Ta2NbAu2 (I4/mmm) | r²SCAN | wavelength (dip in reflectance) 580 nm | reflectance (dip in reflectance) 51 %
CaCo₂SiB (I4mm, tetragonal) | r²SCAN | wavelength (dip in reflectance) 490 nm | reflectance (dip in reflectance) 33 %
BaNi₄Ga₆ (P6̄m2, hexagonal) | r²SCAN | wavelength (dip in reflectance) 440 nm | reflectance (dip in reflectance) 44 %
ScMgNb (P4/nmm, tetragonal) | r²SCAN | wavelength (dip in reflectance) 720 nm | reflectance (dip in reflectance) 60 %
SrMgCu₂Ge₂ (P3̄m1, trigonal) | r²SCAN | wavelength (dip in reflectance) 610 nm | reflectance (dip in reflectance) 29 %
Ni2AsTe2 (P63/mmc) | r2SCAN+rVV10 | wavelength (dip in reflectance) 620 nm | reflectance (dip in reflectance) 59 %
NbNiIn (I4mm) | r²SCAN | wavelength (dip in reflectance) 690 nm | reflectance (dip in reflectance) 48 %
Cu₂Si₂As₃P (C2, monoclinic) | r²SCAN | wavelength (dip in reflectance) 580 nm | reflectance (dip in reflectance) 13 %
V3Cr2B6 (Cmmm) | r²SCAN | wavelength (dip in reflectance) 460 nm | reflectance (dip in reflectance) 45 %
Ba₂AgAl₄Si₃ (P4̄m2, tetragonal) | r²SCAN | wavelength (dip in reflectance) 600 nm | reflectance (dip in reflectance) 53 %
CrMnFe (P3m1, trigonal) | r²SCAN | wavelength (dip in reflectance) 420 nm | reflectance (dip in reflectance) 51 %
LaTiN₂ (P4/nmm, tetragonal) | r²SCAN | wavelength (dip in reflectance) 520 nm | reflectance (dip in reflectance) 10 %
NiRhO₂ (Pmmm, orthorhombic) | r2SCAN+U | wavelength (dip in reflectance) 410 nm | reflectance (dip in reflectance) 38 %
TiMnRhPt (F-43m) | r²SCAN | wavelength (dip in reflectance) 610 nm | reflectance (dip in reflectance) 47 %
Mg₆PtAu (R3̄m, rhombohedral) | r²SCAN | wavelength (dip in reflectance) 700 nm | reflectance (dip in reflectance) 47 %
BaYAg2 (P4/mmm) | r²SCAN | wavelength (dip in reflectance) 630 nm | reflectance (dip in reflectance) 30 %
Sc₅Ni₄In (P4/mmm, tetragonal) | r²SCAN | wavelength (dip in reflectance) 610 nm | reflectance (dip in reflectance) 36 %
SnBi₂Se (P2₁/m, monoclinic) | r2SCAN+rVV10 | wavelength (dip in reflectance) 480 nm | reflectance (dip in reflectance) 50 %
PdAgZn₂ (P4/mmm, tetragonal) | r²SCAN | wavelength (dip in reflectance) 400 nm | reflectance (dip in reflectance) 29 %
ThRh₂ (P6₃/mmc, hexagonal) | r²SCAN | wavelength (dip in reflectance) 520 nm | reflectance (dip in reflectance) 52 %
La₂Ni₃PtSb₄ (P4̄m2, tetragonal) | r²SCAN | wavelength (dip in reflectance) 390 nm | reflectance (dip in reflectance) 41 %
La₄ZnAl₃ (R3̄m, rhombohedral) | r²SCAN | wavelength (dip in reflectance) 610 nm | reflectance (dip in reflectance) 56 %
Ta2MoRh (P4/mmm) | r²SCAN | wavelength (dip in reflectance) 630 nm | reflectance (dip in reflectance) 58 %
Ti₆Sn₂Sb (P6̄2m, hexagonal) | r²SCAN | wavelength (dip in reflectance) 590 nm | reflectance (dip in reflectance) 43 %